Computed values

| Crystal | System | Functional | Remark | Result |
|---|---|---|---|---|
| gas-phase ligand exchange via proton transfer Al(CH3)2Cl + (CH3)2NNH2 → Al(CH3N(CH3)NH)(CH3)Cl + CH4 | - | transition-state theory with Eckart tunneling on PW6B95-D3(BJ)//ωB97X-D3(BJ) | the same calculation in ωB97M-V missed its lab check on rates | log10 of the rate constant in cm³ molecule⁻¹ s⁻¹ (100 °C, high-pressure limit) -17.2; log10 of the rate constant in cm³ molecule⁻¹ s⁻¹ (200 °C, high-pressure limit) -16.9; log10 of the rate constant in cm³ molecule⁻¹ s⁻¹ (300 °C, high-pressure limit) -16.6; log10 of the rate constant in cm³ molecule⁻¹ s⁻¹ (400 °C, high-pressure limit) -16.4 |
| gas-phase reaction CoCp2 + SiCl(OSiH3)3 → CoCpCl + Si(OSiH3)3(cyclo[CHCHCHCHCH]) | second reactant: a molecular model of a chloride; surface modeled: silica | transition-state theory with Eckart tunneling on ωB97M-V//ωB97X-D3(BJ) | not checked against measurements; needs a change of spin, so may be far slower; another path, which needs no crossing of spins, may set the rate | log10 of the rate constant in cm³ molecule⁻¹ s⁻¹ (100 °C, quartet path, high-pressure limit) -34.1; log10 of the rate constant in cm³ molecule⁻¹ s⁻¹ (200 °C, quartet path, high-pressure limit) -30.3; log10 of the rate constant in cm³ molecule⁻¹ s⁻¹ (300 °C, quartet path, high-pressure limit) -27.7; log10 of the rate constant in cm³ molecule⁻¹ s⁻¹ (400 °C, quartet path, high-pressure limit) -25.9 |
| exchange reaction Al(CH3)2Cl(g) + SiF4(g) → Al(CH3)ClF(g) + SiF3CH3(g) | - | transition-state theory with Eckart tunneling on ωB97M-V//ωB97X-D3(BJ) | not checked against measurements | log10 of the rate constant in cm³ molecule⁻¹ s⁻¹ (100 °C, high-pressure limit) -20.8; log10 of the rate constant in cm³ molecule⁻¹ s⁻¹ (200 °C, high-pressure limit) -19.5; log10 of the rate constant in cm³ molecule⁻¹ s⁻¹ (300 °C, high-pressure limit) -18.7; log10 of the rate constant in cm³ molecule⁻¹ s⁻¹ (400 °C, high-pressure limit) -18.1 |
| gas-phase reaction Ta(CH3O)2I3 + CH3OH → Ta(CH3O)3I2 + HI | - | transition-state theory with Eckart tunneling on PW6B95-D3(BJ)//ωB97X-D3(BJ) | the same calculation in ωB97M-V missed its lab check on rates; overstated, as the saddle lies below the reactants | log10 of the rate constant in cm³ molecule⁻¹ s⁻¹ (100 °C, high-pressure limit) -16.0; log10 of the rate constant in cm³ molecule⁻¹ s⁻¹ (200 °C, high-pressure limit) -15.7; log10 of the rate constant in cm³ molecule⁻¹ s⁻¹ (300 °C, high-pressure limit) -15.5; log10 of the rate constant in cm³ molecule⁻¹ s⁻¹ (400 °C, high-pressure limit) -15.4 |
| gas-phase reaction between SnCl2 and SiCl3 yielding SnCl and SiCl4 by abstraction | - | transition-state theory with Eckart tunneling on PW6B95-D3(BJ)//ωB97X-D3(BJ) | overstated, as the saddle lies below the reactants | log10 of the rate constant in cm³ molecule⁻¹ s⁻¹ (100 °C, high-pressure limit) -11.0; log10 of the rate constant in cm³ molecule⁻¹ s⁻¹ (200 °C, high-pressure limit) -11.9; log10 of the rate constant in cm³ molecule⁻¹ s⁻¹ (300 °C, high-pressure limit) -12.5; log10 of the rate constant in cm³ molecule⁻¹ s⁻¹ (400 °C, high-pressure limit) -12.8 |
| gas-phase reaction SnCl3I + HI → SnCl2I2 + HCl | - | transition-state theory with Eckart tunneling on ωB97M-V//ωB97X-D3(BJ) | this method missed its lab check on rates | log10 of the rate constant in cm³ molecule⁻¹ s⁻¹ (100 °C, high-pressure limit) -24.8; log10 of the rate constant in cm³ molecule⁻¹ s⁻¹ (200 °C, high-pressure limit) -22.4; log10 of the rate constant in cm³ molecule⁻¹ s⁻¹ (300 °C, high-pressure limit) -20.7; log10 of the rate constant in cm³ molecule⁻¹ s⁻¹ (400 °C, high-pressure limit) -19.5 |
| exchange reaction MoO2F2(g) + SiH(CH3)3(g) → MoH(O)2F(g) + SiF(CH3)3(g) | - | transition-state theory with Eckart tunneling on CCSD(T)//ωB97X-D3(BJ) | not checked against measurements; its basis overbinds saddles with such heavy atoms, so the barrier is probably too low | log10 of the rate constant in cm³ molecule⁻¹ s⁻¹ (100 °C, high-pressure limit) -20.4; log10 of the rate constant in cm³ molecule⁻¹ s⁻¹ (200 °C, high-pressure limit) -19.2; log10 of the rate constant in cm³ molecule⁻¹ s⁻¹ (300 °C, high-pressure limit) -18.4; log10 of the rate constant in cm³ molecule⁻¹ s⁻¹ (400 °C, high-pressure limit) -17.9 |
| exchange reaction WH2(CH3)4(g) + SiH4(g) → WH3(CH3)3(g) + SiH3CH3(g) | - | transition-state theory with Eckart tunneling on CCSD(T)//ωB97X-D3(BJ) | not checked against measurements; part of the path wasn't followed, so the barrier may be higher; its basis overbinds saddles with such heavy atoms, so the barrier is probably too low | log10 of the rate constant in cm³ molecule⁻¹ s⁻¹ (100 °C, high-pressure limit) -21.1; log10 of the rate constant in cm³ molecule⁻¹ s⁻¹ (200 °C, high-pressure limit) -19.7; log10 of the rate constant in cm³ molecule⁻¹ s⁻¹ (300 °C, high-pressure limit) -18.8; log10 of the rate constant in cm³ molecule⁻¹ s⁻¹ (400 °C, high-pressure limit) -18.2 |
| homogeneous gas reaction in which IrH(CO)3 oxidatively adds Si2H6 to afford IrH(SiH3)2(CO)3 | - | transition-state theory with Eckart tunneling on CCSD(T)//ωB97X-D3(BJ) | the same calculation in ωB97M-V missed its lab check on rates; may be far slower at low pressure; its basis overbinds saddles with such heavy atoms, so the barrier is probably too low | log10 of the rate constant in cm³ molecule⁻¹ s⁻¹ (100 °C, high-pressure limit) -17.3; log10 of the rate constant in cm³ molecule⁻¹ s⁻¹ (200 °C, high-pressure limit) -16.7; log10 of the rate constant in cm³ molecule⁻¹ s⁻¹ (300 °C, high-pressure limit) -16.3; log10 of the rate constant in cm³ molecule⁻¹ s⁻¹ (400 °C, high-pressure limit) -16.0 |
| Co(acac)2(g) + Cl(g) → Co(CH3C(O)CHC(CH2)O)(acac)(g) + HCl(g) | acac: acetylacetonate | transition-state theory with Eckart tunneling on r2SCAN-D4//ωB97X-D3(BJ) | not checked against measurements | log10 of the rate constant in cm³ molecule⁻¹ s⁻¹ (100 °C, high-pressure limit) -9.4; log10 of the rate constant in cm³ molecule⁻¹ s⁻¹ (200 °C, high-pressure limit) -9.4; log10 of the rate constant in cm³ molecule⁻¹ s⁻¹ (300 °C, high-pressure limit) -9.3; log10 of the rate constant in cm³ molecule⁻¹ s⁻¹ (400 °C, high-pressure limit) -9.3 |
| gas-phase protolysis Sc(acac)3 + HCl → Sc(acac)2Cl + Hacac | Hacac: acetylacetone (enol), acac: acetylacetonate | transition-state theory with Eckart tunneling on r2SCAN-D4//ωB97X-D3(BJ) | the same calculation in ωB97M-V missed its lab check on rates | log10 of the rate constant in cm³ molecule⁻¹ s⁻¹ (100 °C, high-pressure limit) -13.7; log10 of the rate constant in cm³ molecule⁻¹ s⁻¹ (200 °C, high-pressure limit) -13.8; log10 of the rate constant in cm³ molecule⁻¹ s⁻¹ (300 °C, high-pressure limit) -13.8; log10 of the rate constant in cm³ molecule⁻¹ s⁻¹ (400 °C, high-pressure limit) -13.9 |
| the gas-phase protolysis WO2(CH3O)Cl + CH3OH → WO2(CH3O)2 + HCl | - | transition-state theory with Eckart tunneling on ωB97M-V//ωB97X-D3(BJ) | this method missed its lab check on rates | log10 of the rate constant in cm³ molecule⁻¹ s⁻¹ (100 °C, high-pressure limit) -17.9; log10 of the rate constant in cm³ molecule⁻¹ s⁻¹ (200 °C, high-pressure limit) -17.3; log10 of the rate constant in cm³ molecule⁻¹ s⁻¹ (300 °C, high-pressure limit) -16.8; log10 of the rate constant in cm³ molecule⁻¹ s⁻¹ (400 °C, high-pressure limit) -16.5 |
| gas-phase protolysis of the titanium complex Ti(N(CH3)2)4 by H2O2 to give Ti(N(CH3)2)3(OOH) + HN(CH3)2 | - | transition-state theory with Eckart tunneling on PBE0-D3(BJ)//ωB97X-D3(BJ) | the same calculation in ωB97M-V missed its lab check on rates; part of the path wasn't followed, so the barrier may be higher; overstated, as the saddle lies below the reactants | log10 of the rate constant in cm³ molecule⁻¹ s⁻¹ (100 °C, high-pressure limit) -12.8; log10 of the rate constant in cm³ molecule⁻¹ s⁻¹ (200 °C, high-pressure limit) -13.3; log10 of the rate constant in cm³ molecule⁻¹ s⁻¹ (300 °C, high-pressure limit) -13.6; log10 of the rate constant in cm³ molecule⁻¹ s⁻¹ (400 °C, high-pressure limit) -13.7 |
| gas-phase silylation Ni(CH2CHCH2)Cp + Si2Cl6 → Ni(SiCl3)Cp + SiCl3CH2CHCH2 | - | transition-state theory with Eckart tunneling on PW6B95-D3(BJ)//ωB97X-D3(BJ) | not checked against measurements; needs a change of spin, so may be far slower; another path, which needs no crossing of spins, may set the rate; a far lower saddle may exist | log10 of the rate constant in cm³ molecule⁻¹ s⁻¹ (100 °C, triplet path, high-pressure limit) -27.0; log10 of the rate constant in cm³ molecule⁻¹ s⁻¹ (200 °C, triplet path, high-pressure limit) -24.5; log10 of the rate constant in cm³ molecule⁻¹ s⁻¹ (300 °C, triplet path, high-pressure limit) -22.8; log10 of the rate constant in cm³ molecule⁻¹ s⁻¹ (400 °C, triplet path, high-pressure limit) -21.6 |
| the gas-phase protolysis AlCl3 + HBr → AlBrCl2 + HCl | - | transition-state theory with Eckart tunneling on CCSD(T)//ωB97X-D3(BJ) | the same calculation in ωB97M-V missed its lab check on rates; overstated, as the saddle lies below the reactants; its basis overbinds saddles with such heavy atoms, so the barrier is probably too low | log10 of the rate constant in cm³ molecule⁻¹ s⁻¹ (100 °C, high-pressure limit) -12.6; log10 of the rate constant in cm³ molecule⁻¹ s⁻¹ (200 °C, high-pressure limit) -12.7; log10 of the rate constant in cm³ molecule⁻¹ s⁻¹ (300 °C, high-pressure limit) -12.7; log10 of the rate constant in cm³ molecule⁻¹ s⁻¹ (400 °C, high-pressure limit) -12.7 |
| the gas-phase ligand exchange SiHCl(CH2CH3)2 + Zn(C2H5)2 → SiH(CH2CH3)3 + Zn(C2H5)Cl | - | transition-state theory with Eckart tunneling on r2SCAN-D4//ωB97X-D3(BJ) | not checked against measurements | log10 of the rate constant in cm³ molecule⁻¹ s⁻¹ (100 °C, high-pressure limit) -29.9; log10 of the rate constant in cm³ molecule⁻¹ s⁻¹ (200 °C, high-pressure limit) -27.1; log10 of the rate constant in cm³ molecule⁻¹ s⁻¹ (300 °C, high-pressure limit) -25.3; log10 of the rate constant in cm³ molecule⁻¹ s⁻¹ (400 °C, high-pressure limit) -23.9 |
| gas-phase ligand exchange Ti(CH3)2Cp2 + Si2H6 → TiH(CH3)Cp2 + CH3SiH2SiH3 | - | transition-state theory with Eckart tunneling on PBE0-D3(BJ)//ωB97X-D3(BJ) | not checked against measurements | log10 of the rate constant in cm³ molecule⁻¹ s⁻¹ (100 °C, high-pressure limit) -31.0; log10 of the rate constant in cm³ molecule⁻¹ s⁻¹ (200 °C, high-pressure limit) -27.8; log10 of the rate constant in cm³ molecule⁻¹ s⁻¹ (300 °C, high-pressure limit) -25.7; log10 of the rate constant in cm³ molecule⁻¹ s⁻¹ (400 °C, high-pressure limit) -24.1 |
| the gas-phase ligand exchange HfF4 + SiH(CH3)3 → HfHF3 + SiF(CH3)3 | - | transition-state theory with Eckart tunneling on r2SCAN-D4//ωB97X-D3(BJ) | not checked against measurements | log10 of the rate constant in cm³ molecule⁻¹ s⁻¹ (100 °C, high-pressure limit) -25.0; log10 of the rate constant in cm³ molecule⁻¹ s⁻¹ (200 °C, high-pressure limit) -22.8; log10 of the rate constant in cm³ molecule⁻¹ s⁻¹ (300 °C, high-pressure limit) -21.3; log10 of the rate constant in cm³ molecule⁻¹ s⁻¹ (400 °C, high-pressure limit) -20.3 |
| homogeneous gas reaction in which Mo(C6H6)(CO)2 oxidatively adds HCl to afford MoH(C6H6)Cl(CO)2 | - | transition-state theory with Eckart tunneling on PBE0-D3(BJ)//ωB97X-D3(BJ) | the same calculation in ωB97M-V missed its lab check on rates; in ωB97M-V at 300 °C it's limited by collisions, so only an upper bound; part of the path wasn't followed, so the barrier may be higher; overstated, as the saddle lies below the reactants; may be far slower at low pressure | log10 of the rate constant in cm³ molecule⁻¹ s⁻¹ (100 °C, high-pressure limit) -9.4; log10 of the rate constant in cm³ molecule⁻¹ s⁻¹ (200 °C, high-pressure limit) -9.4; log10 of the rate constant in cm³ molecule⁻¹ s⁻¹ (300 °C, high-pressure limit) -9.3; log10 of the rate constant in cm³ molecule⁻¹ s⁻¹ (400 °C, high-pressure limit) -9.3 |
| exchange reaction ReF6(g) + SiH(CH3)3(g) → ReHF5(g) + SiF(CH3)3(g) | - | transition-state theory with Eckart tunneling on PBE0-D3(BJ)//ωB97X-D3(BJ) | not checked against measurements; part of the path wasn't followed, so the barrier may be higher; strong spin-orbit coupling is left out | log10 of the rate constant in cm³ molecule⁻¹ s⁻¹ (100 °C, high-pressure limit) -19.9; log10 of the rate constant in cm³ molecule⁻¹ s⁻¹ (200 °C, high-pressure limit) -18.8; log10 of the rate constant in cm³ molecule⁻¹ s⁻¹ (300 °C, high-pressure limit) -18.1; log10 of the rate constant in cm³ molecule⁻¹ s⁻¹ (400 °C, high-pressure limit) -17.6 |
| homogeneous gas-phase silylation step RhCl(PF3)2 + SiHCl3 → Rh(SiCl3)(PF3)2 + HCl | - | transition-state theory with Eckart tunneling on PW6B95-D3(BJ)//ωB97X-D3(BJ) | not checked against measurements; overstated, as the saddle lies below the reactants | log10 of the rate constant in cm³ molecule⁻¹ s⁻¹ (100 °C, high-pressure limit) -14.4; log10 of the rate constant in cm³ molecule⁻¹ s⁻¹ (200 °C, high-pressure limit) -14.6; log10 of the rate constant in cm³ molecule⁻¹ s⁻¹ (300 °C, high-pressure limit) -14.7; log10 of the rate constant in cm³ molecule⁻¹ s⁻¹ (400 °C, high-pressure limit) -14.7 |
| the gas-phase protolysis AlFI2 + HI → AlI3 + HF | - | transition-state theory with Eckart tunneling on PW6B95-D3(BJ)//ωB97X-D3(BJ) | the same calculation in ωB97M-V missed its lab check on rates | log10 of the rate constant in cm³ molecule⁻¹ s⁻¹ (100 °C, high-pressure limit) -14.7; log10 of the rate constant in cm³ molecule⁻¹ s⁻¹ (200 °C, high-pressure limit) -14.3; log10 of the rate constant in cm³ molecule⁻¹ s⁻¹ (300 °C, high-pressure limit) -14.1; log10 of the rate constant in cm³ molecule⁻¹ s⁻¹ (400 °C, high-pressure limit) -14.0 |
| gas-phase abstraction from Sn(CH3)4 by atomic oxygen to form Sn(CH2)(CH3)3 and OH | - | transition-state theory with Eckart tunneling on CCSD(T)//ωB97X-D3(BJ) | this method's rates of abstraction were about tenfold off measurements; its basis overbinds saddles with such heavy atoms, so the barrier is probably too low | log10 of the rate constant in cm³ molecule⁻¹ s⁻¹ (100 °C, high-pressure limit) -15.0; log10 of the rate constant in cm³ molecule⁻¹ s⁻¹ (200 °C, high-pressure limit) -14.3; log10 of the rate constant in cm³ molecule⁻¹ s⁻¹ (300 °C, high-pressure limit) -13.7; log10 of the rate constant in cm³ molecule⁻¹ s⁻¹ (400 °C, high-pressure limit) -13.3 |
| Al(CH3CH(CH3)O)(CH3)2 + N2H4 → Al(CH3CH(CH3)O)(NH2NH)(CH3) + CH4 (gas phase) | - | transition-state theory with Eckart tunneling on PW6B95-D3(BJ)//ωB97X-D3(BJ) | the same calculation in ωB97M-V missed its lab check on rates | log10 of the rate constant in cm³ molecule⁻¹ s⁻¹ (100 °C, high-pressure limit) -18.5; log10 of the rate constant in cm³ molecule⁻¹ s⁻¹ (200 °C, high-pressure limit) -17.9; log10 of the rate constant in cm³ molecule⁻¹ s⁻¹ (300 °C, high-pressure limit) -17.4; log10 of the rate constant in cm³ molecule⁻¹ s⁻¹ (400 °C, high-pressure limit) -17.0 |
| exchange reaction SiHCl(CH3)2(g) + Al(CH3)3(g) → SiH(CH3)3(g) + Al(CH3)2Cl(g) | - | transition-state theory with Eckart tunneling on CCSD(T)//ωB97X-D3(BJ) | not checked against measurements | log10 of the rate constant in cm³ molecule⁻¹ s⁻¹ (100 °C, high-pressure limit) -27.9; log10 of the rate constant in cm³ molecule⁻¹ s⁻¹ (200 °C, high-pressure limit) -25.2; log10 of the rate constant in cm³ molecule⁻¹ s⁻¹ (300 °C, high-pressure limit) -23.4; log10 of the rate constant in cm³ molecule⁻¹ s⁻¹ (400 °C, high-pressure limit) -22.1 |
| the gas-phase protolysis ReCl5 + CH3OH → Re(CH3O)Cl4 + HCl | - | transition-state theory with Eckart tunneling on ωB97M-V//ωB97X-D3(BJ) | this method missed its lab check on rates; strong spin-orbit coupling is left out | log10 of the rate constant in cm³ molecule⁻¹ s⁻¹ (100 °C, high-pressure limit) -14.4; log10 of the rate constant in cm³ molecule⁻¹ s⁻¹ (200 °C, high-pressure limit) -14.3; log10 of the rate constant in cm³ molecule⁻¹ s⁻¹ (300 °C, high-pressure limit) -14.2; log10 of the rate constant in cm³ molecule⁻¹ s⁻¹ (400 °C, high-pressure limit) -14.1 |
| gas-phase protolysis Ta((CH3)3CN)(N(CH3)2)3 + CH3CH(CH3)OH → Ta(CH3CH(CH3)O)((CH3)3CN)(N(CH3)2)2 + HN(CH3)2 | - | transition-state theory with Eckart tunneling on PW6B95-D3(BJ)//ωB97X-D3(BJ) | the same calculation in ωB97M-V missed its lab check on rates; overstated, as the saddle lies below the reactants | log10 of the rate constant in cm³ molecule⁻¹ s⁻¹ (100 °C, high-pressure limit) -13.5; log10 of the rate constant in cm³ molecule⁻¹ s⁻¹ (200 °C, high-pressure limit) -14.1; log10 of the rate constant in cm³ molecule⁻¹ s⁻¹ (300 °C, high-pressure limit) -14.5; log10 of the rate constant in cm³ molecule⁻¹ s⁻¹ (400 °C, high-pressure limit) -14.7 |
| homogeneous gas reaction in which RhCl3 oxidatively adds HBr to afford RhHBrCl3 | - | transition-state theory with Eckart tunneling on CCSD(T)//ωB97X-D3(BJ) | the same calculation in ωB97M-V missed its lab check on rates; a ground state's spin is unsure; needs a change of spin, so may be far slower; may be far slower at low pressure; a path in another spin may be far faster; its basis overbinds saddles with such heavy atoms, so the barrier is probably too low | log10 of the rate constant in cm³ molecule⁻¹ s⁻¹ (100 °C, triplet path, high-pressure limit) -21.9; log10 of the rate constant in cm³ molecule⁻¹ s⁻¹ (200 °C, triplet path, high-pressure limit) -19.9; log10 of the rate constant in cm³ molecule⁻¹ s⁻¹ (300 °C, triplet path, high-pressure limit) -18.5; log10 of the rate constant in cm³ molecule⁻¹ s⁻¹ (400 °C, triplet path, high-pressure limit) -17.5 |
| gas-phase reaction TaF3I2 + HI → TaF2I3 + HF | - | transition-state theory with Eckart tunneling on PW6B95-D3(BJ)//ωB97X-D3(BJ) | the same calculation in ωB97M-V missed its lab check on rates | log10 of the rate constant in cm³ molecule⁻¹ s⁻¹ (100 °C, high-pressure limit) -19.3; log10 of the rate constant in cm³ molecule⁻¹ s⁻¹ (200 °C, high-pressure limit) -18.2; log10 of the rate constant in cm³ molecule⁻¹ s⁻¹ (300 °C, high-pressure limit) -17.4; log10 of the rate constant in cm³ molecule⁻¹ s⁻¹ (400 °C, high-pressure limit) -16.9 |
| gas-phase abstraction Rh(C2H4)2(acac) + Br → Rh(CH3C(O)CHC(CH2)O)(C2H4)2 + HBr | acac: acetylacetonate | transition-state theory with Eckart tunneling on PBE0-D3(BJ)//ωB97X-D3(BJ) | not checked against measurements; the pair may be trapped as a complex | log10 of the rate constant in cm³ molecule⁻¹ s⁻¹ (100 °C, high-pressure limit) -13.4; log10 of the rate constant in cm³ molecule⁻¹ s⁻¹ (200 °C, high-pressure limit) -13.0; log10 of the rate constant in cm³ molecule⁻¹ s⁻¹ (300 °C, high-pressure limit) -12.7; log10 of the rate constant in cm³ molecule⁻¹ s⁻¹ (400 °C, high-pressure limit) -12.5 |
| exchange reaction Ti(C2H5)Cl3(g) + Zn(C2H5)2(g) → Ti(C2H5)2Cl2(g) + Zn(C2H5)Cl(g) | - | transition-state theory with Eckart tunneling on ωB97M-V//ωB97X-D3(BJ) | not checked against measurements; a lower saddle may exist; overstated, as the saddle lies below the reactants | log10 of the rate constant in cm³ molecule⁻¹ s⁻¹ (100 °C, high-pressure limit) -17.6; log10 of the rate constant in cm³ molecule⁻¹ s⁻¹ (200 °C, high-pressure limit) -17.4; log10 of the rate constant in cm³ molecule⁻¹ s⁻¹ (300 °C, high-pressure limit) -17.3; log10 of the rate constant in cm³ molecule⁻¹ s⁻¹ (400 °C, high-pressure limit) -17.1 |
| gas-phase reaction SiCl(CH3)(OCH3)2 + CH3OH → SiCl(OCH3)3 + CH4 | - | transition-state theory with Eckart tunneling on r2SCAN-D4//ωB97X-D3(BJ) | the same calculation in ωB97M-V missed its lab check on rates | log10 of the rate constant in cm³ molecule⁻¹ s⁻¹ (100 °C, high-pressure limit) -35.3; log10 of the rate constant in cm³ molecule⁻¹ s⁻¹ (200 °C, high-pressure limit) -31.2; log10 of the rate constant in cm³ molecule⁻¹ s⁻¹ (300 °C, high-pressure limit) -28.4; log10 of the rate constant in cm³ molecule⁻¹ s⁻¹ (400 °C, high-pressure limit) -26.4 |